Computed values

Formula; Symmetry; System; Method; Remark; Result
monoclinic As2Se3; -; arsenic-site tungsten (WAs), 3-fold Se-coordinated 4e site, d_avg = 2.43 Å, growth conditions minimizing the formation energy, μ_W = -1.38 eV and μ_As = 0 eV with the elemental references set to zero; r2SCAN+rVV10 with HSE06 band edges; "a lower state may be missing; not checked against measurements"; "E_f(q = -3, E_F = E_VBM) 8.45 eV; defect formation energy E^f for a mid-gap Fermi level 3.15 eV"
tetragonal PbTiO3; -; oxygen-site nitrogen (NO), 2c Wyckoff site, 2 Ti neighbors at an average of 1.97 Å, chemical potentials referenced to the elemental phases (Δμ_i = 0); HSE06 hybrid DFT; "an unsure finite-size correction; not checked against measurements"; E_f(q = +5, E_F = E_VBM) 1.78 eV
cubic Sc2O3; -; interstitial titanium (Ti_i), using elemental reference phases for the atomic chemical potentials; HSE06 hybrid DFT; "a lower state may be missing; a hybrid suits this metal reservoir poorly; not checked against measurements"; "E_f(q = 0, E_F = E_VBM) 3.98 eV; E_f(q = -1, E_F = E_VBM) 9.44 eV"
rhombohedral BaTiO3; -; interstitial sodium (Na_i), under the most favourable growth conditions for the dopant, Δμ_Na = 0 eV relative to the elemental phase; r2SCAN with HSE06 band edges; "a lower state may be missing; not checked against measurements"; "E_f(q = +1, E_F = E_VBM) -0.18 eV; defect formation energy E^f for a mid-gap Fermi level 1.80 eV"
Al7BN8; Cm, No. 8; boron-site lead (PbB), chemically ordered alloy, growth conditions giving the lowest formation energy, Δμ(Pb) = 0 eV, Δμ(B) = -1.72 eV with respect to elemental Pb and B; r2SCAN with HSE06 band edges; "the host itself is unstable; the chemical potentials are unsure; not converged with the cell's size; not checked against measurements"; "E_f(q = +1, E_F = E_VBM) -0.89 eV; E_f(q = 0, E_F = E_VBM) 1.89 eV; E_f(q = -1, E_F = E_VBM) 4.84 eV; defect formation energy E^f for a mid-gap Fermi level 1.65 eV"
inverse spinel Zn2SnO4; P4122, No. 91; zinc-site rhenium (ReZn), 4a site, 6-fold coordinated by O, average neighbour distance 2.13 Å, at the chemical potentials giving the lowest formation energy, μ_Re = 0 eV and μ_Zn = -0.82 eV referenced to the elements; r2SCAN with HSE06 band edges; not checked against measurements; "E_f(q = +2, E_F = E_VBM) -4.04 eV; defect formation energy E^f for a mid-gap Fermi level -0.76 eV"
ordered Ga0.75Al0.25P; P-43m, No. 215; phosphorus-site hydrogen (HP), chemically ordered alloy, growth conditions giving the lowest formation energy, Δμ(H) = -0.71 eV, Δμ(P) = -1.05 eV with respect to elemental H and P; r2SCAN with HSE06 band edges; not checked against measurements; "E_f(q = +2, E_F = E_VBM) 1.49 eV; E_f(q = +1, E_F = E_VBM) 2.56 eV; E_f(q = 0, E_F = E_VBM) 3.24 eV; E_f(q = -1, E_F = E_VBM) 4.88 eV; E_f(q = -2, E_F = E_VBM) 6.68 eV; defect formation energy E^f for a mid-gap Fermi level 3.24 eV"
ordered Mg0.25Zn0.75Se; P-43m, No. 215; selenium-site nitrogen (NSe), chemically ordered alloy, growth conditions giving the lowest formation energy, Δμ(N) = -1.03 eV, Δμ(Se) = -1.7 eV with respect to elemental N and Se; r2SCAN with HSE06 band edges; not checked against measurements; "E_f(q = +2, E_F = E_VBM) 3.16 eV; E_f(q = +1, E_F = E_VBM) 3.01 eV; E_f(q = -1, E_F = E_VBM) 3.14 eV; defect formation energy E^f for a mid-gap Fermi level 1.82 eV"
monoclinic ZrO2; P21/c; W on Zr's site, in the growth that favours it most, with chemical potentials relative to the elements of 0 eV for W and -4.94 eV for Zr; r2SCAN with HSE06 band edges; "an unsure finite-size correction; not checked against measurements"; E_f(q = -4, E_F = E_VBM) 21.03 eV
ordered In0.25Al0.75P; P-43m, No. 215; aluminum-site gallium (GaAl), chemically ordered alloy, growth conditions giving the lowest formation energy, Δμ(Ga) = -1.05 eV, Δμ(Al) = -1.49 eV with respect to elemental Ga and Al; r2SCAN with HSE06 band edges; not checked against measurements; "E_f(q = 0, E_F = E_VBM) 0.04 eV; defect formation energy E^f for a mid-gap Fermi level 0.04 eV"
Ge4Se3S; P-1; interstitial W, an ordered alloy, with the pure elements as reservoirs; HSE06 hybrid DFT; "a lower state may be missing; a hybrid suits this metal reservoir poorly; not checked against measurements"; "E_f(q = 0, E_F = E_VBM) 3.19 eV; E_f(q = -2, E_F = E_VBM) 5.35 eV; E_f(q = -3, E_F = E_VBM) 6.80 eV"
Si2CN4; Aea2, No. 41; carbon-site indium (InC), Δμ_In = -0.23 eV, Δμ_C = 0 eV, relative to the elemental phases; r2SCAN with HSE06 band edges; "the host itself is unstable; the chemical potentials are unsure; not converged with the cell's size; an unsure finite-size correction; not checked against measurements"; "E_f(q = +3, E_F = E_VBM) 3.26 eV; E_f(q = -3, E_F = E_VBM) 16.05 eV; E_f(q = -4, E_F = E_VBM) 22.46 eV"